First-principles data

With SevenNet-0 (machine-learned potential), we obtain for Ni9Fe2Mn (space group P-3m1) (-0.75% isotropic strain within the (0001) plane) a mean atomic volume of 11.0 Å^3/atom.

Calculations on Al4Se3S (space group P3m1) (-0.5% biaxial strain in the (0001) plane) with DFT-LDA yield a mean atomic volume of 23.0 Å^3/atom.

Calculations on CdCs3Cl5 (space group I4/mcm) with DFT (PBE) yield a mean atomic volume of 39.3 Å^3/atom.

With r2SCAN meta-GGA, we obtain for NbRe (space group Cmmm) a mean atomic volume of 16.1 Å^3/atom.